DFT results

compound & symmetry & functional & shear modulus G [GPa] & modulus of elasticity [GPa] \\
\hline
In1 Pd1 & P2₁3 & r2SCAN & 36 & 99 \\